{"compound": "SnSi4", "space_group": "R3m", "system": "+0.75% biaxial strain in the (0001) plane", "method": "r2SCAN", "volume [A^3/atom]": 23.1}
{"compound": "Ba₂TiPbO₆", "space_group": "P4/mmm, tetragonal", "system": "at 10 GPa", "method": "r2SCAN", "volume [A^3/atom]": 13.4}